First-principles data

We ran DFT-LDA on α-GeTe [R3m] (+2% biaxial strain in the (11-20) plane) and found that its min. optical phonon freq. at Γ (imag. as negative) is 73.52 cm⁻¹.